At the LAK on r2SCAN geometries level, an In atom (neighbours O at 2.14, 2.17, 2.25, 2.32 and 2.41 Å; H at 1.81 Å; nearest metal Zn at 3.06 Å; 1.81 Å from the defect) at an O vacancy holding two H (charge 0; as two H on metals; the missing O was bonded to 4 In; nearest metals In at 2.1 Å, In at 2.2 Å, In at 2.2 Å, In at 2.3 Å and Zn at 3.5 Å) in amorphous In-Zn-O with In:Zn = 1:1 (remark: such values missed their lab check, which had only other elements; a learned potential made the glass) shows a C_Q (e²qQ/h) of ¹¹⁵In of -303 MHz and an electric field gradient asymmetry parameter of 0.47.
At the HSE06 on r2SCAN geometries level, an In atom (bonded to 5 O; 3.44 Å from the defect) at an O vacancy (charge 0; the missing O was bonded to 1 In, 1 Ga and 1 Zn; nearest metals In at 1.4 Å, Zn at 1.9 Å, Zn at 2.7 Å, Ga at 3.1 Å and In at 3.4 Å) in amorphous In-Ga-Zn oxide (In:Ga:Zn = 4:2:3) (remark: such values missed their lab check, which had only other elements; a learned potential made the glass) shows a C_Q (e²qQ/h) of ¹¹⁵In of 225 MHz.
At the r²SCAN level, an In atom (bonded to 6 O; to 5 O without the defect; 2.41 Å from the defect) at interstitial H (charge +1; as a hydroxyl; nearest metals Zn at 2.3 Å, Zn at 2.4 Å, In at 2.4 Å, Zn at 2.4 Å and In at 2.8 Å) in amorphous In-Zn-O with In:Zn = 1:2 (remark: such values missed their lab check, which had only other elements; a learned potential made the glass) shows a C_Q (e²qQ/h) of ¹¹⁵In of 173 MHz and an electric field gradient asymmetry parameter of 0.45.
According to r²SCAN, an In atom (neighbours O at 2.05, 2.13, 2.22 and 2.30 Å; H at 1.89 Å; nearest metal Ga at 2.95 Å; 1.89 Å from the defect) at an O vacancy holding one H (charge +1; as H on metal; the missing O was bonded to 2 In and 1 Zn; nearest metals In at 2.1 Å, In at 2.1 Å, Zn at 2.2 Å, In at 3.2 Å and Zn at 3.2 Å) in amorphous mixed oxide of indium, gallium and zinc in the atomic proportions 5:1:3 (remark: such values missed their lab check, which had only other elements; a learned potential made the glass; the sign means little, as η is near 1) has a C_Q (e²qQ/h) of ¹¹⁵In of 232 MHz and an electric field gradient asymmetry parameter of 0.97.
According to r²SCAN, an In atom (bonded to 5 O; 2.63 Å from the defect) at interstitial H (charge -1; as a hydroxyl; nearest metals In at 2.6 Å, In at 2.6 Å, In at 2.6 Å, In at 2.7 Å and In at 3.4 Å) in amorphous mixed oxide of indium, gallium and zinc in the atomic proportions 10:1:1 (remark: such values missed their lab check, which had only other elements; a learned potential made the glass; it may ionize in a larger cell; metals trap two of the electrons, and in HSE06 such forms are almost never as stable as charge +1) has a C_Q (e²qQ/h) of ¹¹⁵In of 150 MHz and an electric field gradient asymmetry parameter of 0.72.
According to LAK on r2SCAN geometries, an In atom (bonded to 6 O; 3.28 Å from the defect) at interstitial H (charge -1; as H on metal; nearest metals In at 1.8 Å, In at 2.6 Å, In at 2.7 Å, In at 3.0 Å and In at 3.1 Å) in amorphous In-Zn oxide (In:Zn = 5:1) (remark: such values missed their lab check, which had only other elements; a learned potential made the glass; usually not the lowest form at this charge) has a C_Q (e²qQ/h) of ¹¹⁵In of 338 MHz.
At the HSE06 on r2SCAN geometries level, an In atom (bonded to 4 O; to 5 O without the defect; 3.07 Å from the defect) at an O vacancy (charge +2; the missing O was bonded to 1 In and 2 Zn; nearest metals Zn at 2.6 Å, Zn at 2.7 Å, In at 3.1 Å, Zn at 3.5 Å and Ga at 3.6 Å) in amorphous InGaZnO$_4$ generated with a cooling rate of 270 K/ps (remark: such values missed their lab check, which had only other elements; a learned potential made the glass; includes a lasting rearrangement of the glass) shows a C_Q (e²qQ/h) of ¹¹⁵In of -320 MHz.
According to HSE06 on r2SCAN geometries, an In atom (bonded to 5 O and 1 H; to 5 O without the defect; 1.94 Å from the defect) at an O vacancy holding one H (charge +1; as H on metal; the missing O was bonded to 1 In, 2 Ga and 1 Zn; nearest metals Zn at 1.9 Å, In at 2.0 Å, Ga at 2.4 Å, Ga at 2.9 Å and Ga at 3.2 Å) in amorphous mixed oxide of indium, gallium and zinc in the atomic proportions 1:2:1 (remark: such values missed their lab check, which had only other elements; a learned potential made the glass; includes a lasting rearrangement of the glass; the sign means little, as η is near 1) has a C_Q (e²qQ/h) of ¹¹⁵In of -100 MHz.
At the HSE06 on r2SCAN geometries level, an In atom (bonded to 5 O at 2.09 to 2.15 Å) in amorphous In-Zn-O with In:Zn = 1:3 (defect-free, quenched sample 4) (remark: such values missed their lab check, which had only other elements; a learned potential made the glass) shows a C_Q (e²qQ/h) of ¹¹⁵In of 138 MHz.
At the LAK on r2SCAN geometries level, an In atom (bonded to 5 O; to 6 O without the defect; 2.19 Å from the defect) at an O vacancy (charge 0; the missing O was bonded to 3 In and 1 Zn; nearest metals In at 1.8 Å, Zn at 1.8 Å, In at 2.2 Å, In at 2.9 Å and Zn at 3.7 Å) in amorphous mixed oxide of indium, gallium and zinc in the atomic proportions 1:1:2 (remark: such values missed their lab check, which had only other elements; a learned potential made the glass) shows a C_Q (e²qQ/h) of ¹¹⁵In of -239 MHz.
At the LAK on r2SCAN geometries level, an In atom (bonded to 6 O at 2.08 to 2.47 Å) in amorphous mixed oxide of indium, gallium and zinc in the atomic proportions 2:2:1 (defect-free, quenched sample 1) (remark: such values missed their lab check, which had only other elements; a learned potential made the glass) shows a C_Q (e²qQ/h) of ¹¹⁵In of -178 MHz.
At the LAK on r2SCAN geometries level, an In atom (bonded to 5 O; 3.48 Å from the defect) at interstitial H (charge +1; as a hydroxyl; nearest metals Ga at 2.5 Å, In at 2.6 Å, In at 2.6 Å, Zn at 2.8 Å and In at 2.9 Å) in amorphous mixed oxide of indium, gallium and zinc in the atomic proportions 2:1:1 (remark: such values missed their lab check, which had only other elements; a learned potential made the glass; the sign means little, as η is near 1) shows a C_Q (e²qQ/h) of ¹¹⁵In of -314 MHz.